Simulation summary

1. MnBr3 (manganese(III) bromide) (space group R-3, no. 148), spins ferromagnetic: DFT-r2SCAN maximum spin magnetic moment on a single atom 4.022 μ_B
2. SrGeS2 (space group P4/mmm, no. 123): GAM formation energy from the elements -0.91 eV/atom
3. Ta6W5Co (space group Immm, no. 71): EAM (force field) Hill shear modulus 87.94 GPa, aggregate Young's modulus Y (VRH) 232.4 GPa, Poisson's ratio (Hill) 0.321, longitudinal wave speed cL in a polycrystal 4.394 km/s, polycrystalline shear wave velocity 2.255 km/s, θD from elastic constants 295.3 K
4. NaBrI6 (space group R-3m): PET-OMat-S (machine-learned potential) (remark: without LO-TO splitting) maximum zone-center phonon frequency (no LO-TO splitting) 189 1/cm